tetragonal copper zinc tin sulfide (Cu2ZnSnS4) (I-42m) by sX-LDA => calculated maximum bandgap in the neighbourhood of the Fermi energy 1.251 eV, calculated HOMO-LUMO energy gap ΔE_HL 1.251 eV